At the r2SCAN+D3(BJ)-ATM level, S substituting for N (S(N)) (next to 1 In and 3 Sc) in orthorhombic ordered Sc0.5In0.5N (space group Pmn2_1, #31) (1 in 16) (remark: doubtful: it includes the strain energy of another functional's geometry) shows a ΔE_sub of 0.56 eV. At the PBE level, Hf substituting for Ti (site 1 of 2) in ZrTi3O8 (space group C222) (1 in 9) (remark: doubtful) shows a ΔE_sub of -1.39 eV. According to r2SCAN+rVV10, Cd substituting for Ga (Cd(Ga)) (site 5 of 5) in trigonal AlGa5N6 (space group P3m1, #156) (1 in 20) has a ΔE_sub of 4.13 eV. At the PET-OMAD-S (machine-learned potential) level, Ga substituting for Si (Ga(Si)) in orthorhombic TiGeSi (space group Fdd2, #43) (1 in 12) shows a ΔE_sub of 0.38 eV. At the MACE-MPA-0 (machine-learned potential) level, Pb substituting for Li (Pb(Li)) in rhombohedral lithium chloride (space group R-3m, #166) (under +1% of biaxial strain in the (111) plane, 1 in 16) shows a ΔE_sub of 3.19 eV. According to rev-vdW-DF2, Ir substituting for Pt (Ir(Pt)) in trigonal NiPtCo (space group P3m1, #156) (1 in 9) (remark: doubtful: it includes the strain energy of another functional's geometry) has a ΔE_sub of 0.17 eV. At the r²SCAN level, Bi substituting for Ti (Bi(Ti)) in monoclinic titanium orthosilicate (space group C2, #5) (1 in 6) (remark: doubtful: it includes the strain energy of another functional's geometry) shows a ΔE_sub of 8.07 eV. According to r²SCAN, Pt substituting for Fe (Pt(Fe)) in cubic Laves phase Fe2Hf (1 in 16) (remark: doubtful: it includes the strain energy of another functional's geometry) has a ΔE_sub of -1.27 eV. According to PBE, Si substituting for N (Si(N)) in zinc-blende gallium mononitride (1 in 16) has a ΔE_sub of 4.92 eV. According to PBE, Te substituting for S (Te(S)) (next to 3 Hf) in trigonal TiHfS2Se2 (space group P3m1, #156) (1 in 8) (remark: doubtful: it includes the strain energy of another functional's geometry) has a ΔE_sub of 1.29 eV. At the PET-OMat-S (machine-learned potential) level, Ge substituting for Si (Ge(Si)) (4-fold site) in γ-trisilicon tetranitride (space group Fd-3m, #227) (1 in 12) shows a ΔE_sub of 2.06 eV. At the PBEsol level, Si substituting for Ga (Si(Ga)) (site 2 of 3) in monoclinic ordered In0.5Ga0.5N (space group Cm, #8) (1 in 9) shows a ΔE_sub of -0.72 eV. At the PBEsol level, Mg substituting for Cd (Mg(Cd)) in cubic PbCdLi2 (space group Fm-3m, #225) (1 in 8) (remark: doubtful) shows a ΔE_sub of 0.03 eV. According to PBEsol, As substituting for Ge in CGeSi6 (space group P3m1) (1 in 4) (remark: doubtful: it includes the strain energy of another functional's geometry) has a ΔE_sub of 0.09 eV. According to r²SCAN, In substituting for Sn in SnSi2O6 (space group C2) (1 in 4) (remark: doubtful: it includes the strain energy of another functional's geometry) has a ΔE_sub of 2.49 eV. According to r2SCAN+rVV10, P substituting for C (P(C)) (next to 1 Hf and 3 Si) in rhombohedral HfSiC2 (space group R3m, #160) (1 in 14) (remark: doubtful: it includes the strain energy of another functional's geometry) has a ΔE_sub of -0.71 eV. At the MACE-MPA-0 (machine-learned potential) level, O substituting for N (O(N)) in orthorhombic ZrHfN (space group Pmn2_1, #31) (1 in 8) shows a ΔE_sub of -1.59 eV. According to PET-OMat-S (machine-learned potential), Cl substituting for Te (Cl(Te)) in a sheet of HfSeTe (1 in 12) has a ΔE_sub of -1.48 eV. At the AM05 level, Al substituting for Sn (Al(Sn)) (site 2 of 2) in monoclinic ordered Sn0.2Si0.3Ge0.5 (space group Cm, #8) (1 in 6) (remark: doubtful: it includes the strain energy of another functional's geometry) shows a ΔE_sub of 0.00 eV. According to PET-OMAD-S (machine-learned potential), Cu substituting for Li in wurtzite LiBr (space group P63mc) (1 in 18) has a ΔE_sub of 2.72 eV. At the PBEsol level, Au substituting for Cd in wurtzite CdS (space group P63mc) (1 in 18) (remark: doubtful) shows a ΔE_sub of 2.41 eV. At the PBE level, Al substituting for Zn (Al(Zn)) (site 2 of 4) in trigonal Zn2CdS3 (space group P3m1, #156) (1 in 12) shows a ΔE_sub of 0.60 eV. At the MACE-MPA-0 (machine-learned potential) level, Bi substituting for Mg (Bi(Mg)) (site 2 of 3) in orthorhombic ordered Mg0.375Zn0.625O (space group Imm2, #44) (1 in 6) shows a ΔE_sub of 4.80 eV. According to PBEsol, Fe substituting for Pt (Fe(Pt)) (next to 4 Ge, 4 Pt and 2 Si) in orthorhombic ordered PtGe0.5Si0.5 (space group Pmc2_1, #26) (1 in 16) has a ΔE_sub of 0.31 eV. According to PET-OMAD-S (machine-learned potential), As substituting for Sn (As(Sn)) in hexagonal SnNbS2 (space group P6_3/mmc, #194) (1 in 8) has a ΔE_sub of 0.63 eV. According to SevenNet-0+D3(BJ) (machine-learned potential), Ge substituting for Al in AlBNP (space group P3m1) (1 in 9) has a ΔE_sub of 1.48 eV. According to SevenNet-l3i5+D3(BJ) (machine-learned potential), Se substituting for S (Se(S)) (site 1 of 3) in monoclinic ordered Bi2S1.5Te1.5 (space group Cm, #8) (1 in 9) has a ΔE_sub of 0.20 eV. At the PET-OMat-S (machine-learned potential) level, Ge substituting for Sb (Ge(Sb)) in tetragonal Mn2Na2AsSb (space group P4mm, #99) (1 in 4) (remark: not the ground state) shows a ΔE_sub of 0.02 eV. At the LDA level, Ga substituting for Si (Ga(Si)) in tetragonal AlNaSi (space group P4/nmm, #129) (1 in 8) shows a ΔE_sub of 0.02 eV. According to PBEsol, Ga substituting for Si (Ga(Si)) in rhombohedral ZrSiC2 (space group R3m, #160) (1 in 7) has a ΔE_sub of 1.60 eV. At the vdW-DF-cx level, C substituting for N (next to 3 Ga and 1 Sc) in Ga2ScN3 (space group P63mc) (1 in 24) (remark: doubtful: it includes the strain energy of another functional's geometry) shows a ΔE_sub of 3.65 eV. At the r²SCAN level, F substituting for O (F(O)) (site 2 of 6) in monoclinic Zn6CdMgO8 (space group Cm, #8) (1 in 16) shows a ΔE_sub of 0.03 eV.